Calculated properties

compound  symmetry  case  theory  remark  result
B interstitial at the coincidence interface between tetragonal MoSi₂(110) and N-terminated TaN(0001) (WC structure)  -  Γ = 1/0.71 atoms/nm², 4:9 interface supercell, twisted by 0.1°, TaN lattice strained 2.8% and 2.5%  DFT (r2SCAN)  not checked against measurements; an idealized interface, with no sites tried inside the TaN; the host has moments that may be an artifact; the fracture surfaces are metastable  free surface segregation energy, bulk MoSi₂ interstitial site → TaN fracture surface (negative when surface-bound) -3.12 eV
free-standing (001) slab of antipolar orthorhombic (Pbca) ZrO₂ with 6 cation layers  -  10.1 × 5.3 × 5.1 Å cell setting, adsorbate-free, 2 Zr-site La dopant(s) and 1 vacant O site(s) per 53 Å² cell, dopants at mid-thickness  LDA on r2SCAN+rVV10 geometries  not checked against measurements; the doped film is only metastable  energy of solution of lanthanum from hexagonal La₂O₃, forming monoclinic ZrO₂ 0.233 eV per La; doping-induced change in vacuum-level offset (absolute value) 0.44 eV
fivefold-coordinated site on the α-AlF₃ (01-12) surface  -  ligand transfer F* + Zn(CH3)2 → CH3* + ZnF(CH3), which hands CH3 to a top Al atom (originally bonded to 5 F), 1.92 nm² supercell  ωB97M-V//r2SCAN+rVV10  not checked against measurements  E_ads before reaction (negative = bound) -1.09 eV; reaction energy from the separated reactants to the separated products 1.67 eV; final-state energy before desorption, relative to the separated reactants -0.32 eV; ΔE_des of the gaseous product 1.99 eV
amorphous multicomponent oxide with In, Ga and Zn cations in a mole ratio of 4:1:1  -  O atom (bonded to 4 In at 2.17 to 2.34 Å), quenched structure 6, no defects  HSE06 on r2SCAN geometries  such values missed their lab check; a learned potential made the glass  ¹⁷O C_Q -2.95 MHz
dissociative (e,2e) ionization of gas-phase Ta(NH₂)₅ to NH₂⁺ and neutral Ta(NH₂)₄  -  -  CCSD(T)//ωB97X-D3(BJ)  not checked against measurements  thermochemical threshold at 0 K 14.77 eV
In₂O₃(111) (bixbyite, clean surface)  -  O atom (bonded to C, and to In of the surface; accepting an H bond from O) of intact adsorbed hexafluoroacetylacetone (enol), θ = 0.56 nm⁻²  HSE06 ΔSCF on r2SCAN+rVV10 geometries  its lab check passed, but had no case like this  O 1s BE (vs. E_vac of the adsorbate-free surface, one-point calibration to experiment) 536.67 eV; O 1s binding energy shift relative to the substrate peak 1.77 eV
gaseous Ir(cyclo[C(CHCH3)CHCHCHCH])(CO)2  -  -  ωB97M-V//ωB97X-D3(BJ)  -  GS spin multiplicity 2
Ru  P63/mmc  ordered alloy with Ni on 1 of 16 Ru sites, neutral Ru15Ni cell of symmetry P-6m2, in tension along [0001], other stresses relaxed  DFT (r2SCAN)  not checked against measurements; run without spin, though a magnetic state lies lower at the highest stress; earlier instabilities weren't tested; the pure host has one before its peak  ideal tensile strength σ_ideal at the first Cauchy stress maximum 37.3 GPa; nominal tensile strain at the stress maximum 10 %; solute-induced relative change in the host's ideal strength in tension -17.9 %